First-principles data

r2SCAN-D4//ωB97X-D3(BJ) predicts that the product complex of the gas-phase protolysis NbH2F3 + H2 → NbH3F2 + HF (singlet) (remark: not checked against measurements) has a relative enthalpy ΔH at 298 K (isolated reactants taken as zero) of 106.3 kJ/mol. ωB97M-V//ωB97X-D3(BJ) gives the product complex of the gas-phase protolysis NbCp(CO)4 + HCOOH → Nb(HCOO)(CO)4 + CpH (spin multiplicity 1) (remark: not checked against measurements) a relative enthalpy ΔH at 298 K (isolated reactants taken as zero) of 85.0 kJ/mol. r2SCAN-D4//ωB97X-D3(BJ) gives the product complex of the gas-phase ligand exchange Pt(MeCp)(CH3)3 + Al(C2H5)3 → Pt(C2H5)(MeCp)(CH3)2 + Al(C2H5)2(CH3) (spin multiplicity 1) (remark: not checked against measurements) a relative enthalpy ΔH at 298 K (isolated reactants taken as zero) of -32.4 kJ/mol. PW6B95-D3(BJ)//ωB97X-D3(BJ) predicts that the pre-reactive complex for gas-phase ligand exchange between Ta(CH3)F4 and Al(CH3)3 to form Ta(CH3)2F3 and Al(CH3)2F (spin multiplicity 1) (remark: not checked against measurements) has a relative enthalpy ΔH at 298 K (isolated reactants taken as zero) of -44.5 kJ/mol. ωB97M-V//ωB97X-D3(BJ) gives the gas-phase product complex Nb(N(CH3)2)4(NH2NH)·HN(CH3)2 from the protonolysis Nb(N(CH3)2)5 + N2H4 (spin multiplicity 1) (remark: not checked against measurements) a relative enthalpy ΔH at 298 K (isolated reactants taken as zero) of -48.6 kJ/mol. PBE0-D3(BJ)//ωB97X-D3(BJ) gives the initial complex formed between RuCl4 and N2H4 in the gas phase before protolytic cleavage to Ru(NH2NH)Cl3 and HCl (spin multiplicity 1) (remark: not checked against measurements; a ground state's spin is unsure) a relative enthalpy ΔH at 298 K (isolated reactants taken as zero) of -126.3 kJ/mol. r2SCAN-D4//ωB97X-D3(BJ) gives the product complex of the gas-phase protolysis Cu(dmap)2 + HI → Cu(dmap)I + Hdmap (doublet; Hdmap: 1-dimethylamino-2-propanol, dmap: 1-dimethylamino-2-propoxide) (remark: not checked against measurements) a relative enthalpy ΔH at 298 K (isolated reactants taken as zero) of -128.7 kJ/mol. r2SCAN-D4//ωB97X-D3(BJ) predicts that the encounter complex of ReCl5 and (CH3)2NNH2 in the gas-phase protolysis yielding Re(CH3N(CH3)NH)Cl4 and HCl (spin triplet) (remark: not checked against measurements; strong spin-orbit coupling is left out) has a relative enthalpy ΔH at 298 K (isolated reactants taken as zero) of -116.5 kJ/mol. r2SCAN-D4//ωB97X-D3(BJ) predicts that a ligand-exchange intermediate for TaH(CH3O)4(g) + BH3(g) → TaH2(CH3O)3(g) + BH2OCH3(g) (singlet state, after bond formation but before bond cleavage) (remark: not checked against measurements) has a relative enthalpy ΔH at 298 K (isolated reactants taken as zero) of -136.0 kJ/mol. PBE0-D3(BJ)//ωB97X-D3(BJ) gives the reactant complex of the gas-phase insertion SiH(CH3)3 + GeH2 → CH3GeH2SiH(CH3)CH3 (singlet) (remark: not checked against measurements) a relative enthalpy ΔH at 298 K (isolated reactants taken as zero) of -65.9 kJ/mol. PW6B95-D3(BJ)//ωB97X-D3(BJ) (ωB97X-V for some structures) predicts that the reactant complex of the gas-phase ligand exchange WH3(O)Cl + AlH3 → WH4(O) + AlH2Cl (singlet) (remark: not checked against measurements) has a relative enthalpy ΔH at 298 K (isolated reactants taken as zero) of -124.1 kJ/mol. ωB97M-V//ωB97X-D3(BJ) gives the product complex of the gas-phase abstraction Si(OCH3)4 + O → Si(OCH2)(OCH3)3 + OH (triplet) (remark: not checked against measurements) a relative enthalpy ΔH at 298 K (isolated reactants taken as zero) of -42.2 kJ/mol. ωB97M-V//ωB97X-D3(BJ) predicts that the product complex of the gas-phase ligand exchange Hf(N(CH3)2)3Cp + AlCl3 → Hf(N(CH3)2)2CpCl + Al(N(CH3)2)Cl2 (spin multiplicity 1) (remark: not checked against measurements) has a relative enthalpy ΔH at 298 K (isolated reactants taken as zero) of -254.1 kJ/mol. ωB97M-V//ωB97X-D3(BJ) predicts that the product complex of the gas-phase ligand exchange Rh(acac)(cod) + SiH(CH3)3 → RhH(cod) + Si(CH3)3(OC(CH3)(CHC(CH3)(O))) (singlet; acac: acetylacetonate, cod: 1,5-cyclooctadiene) (remark: not checked against measurements) has a relative enthalpy ΔH at 298 K (isolated reactants taken as zero) of 16.8 kJ/mol. r2SCAN-D4//ωB97X-D3(BJ) gives an intermediate of the gas-phase ligand exchange PtH(CH3)2Cp + AlH3 → PtH2(CH3)Cp + AlH2(CH3) (singlet state, after bond formation but before bond cleavage) (remark: not checked against measurements) a relative enthalpy ΔH at 298 K (isolated reactants taken as zero) of -49.1 kJ/mol. PBE0-D3(BJ)//ωB97X-D3(BJ) predicts that the reactant complex of the gas-phase reaction CoCp2 + Si(OCH3)(OSiH3)3 → Co(CH3O)Cp + Si(OSiH3)3(cyclo[CHCHCHCHCH]) (doublet; second reactant: a molecular model of a methoxy group; surface modeled: silica) (remark: not checked against measurements) has a relative enthalpy ΔH at 298 K (isolated reactants taken as zero) of -22.4 kJ/mol.